Computed values

TiGeSi in Cmcm by DFT (r2SCAN) -> density 5.42 g/cm³, energy above competing phases 55 meV/atom, cohesive energy 4.88 eV/atom, states at Fermi level 0.23 per eV per atom
Y4Si3 in I-43d, No. 220 by revTPSS -> density 4.38 g/cm³, states at Fermi level 0.11 per eV per atom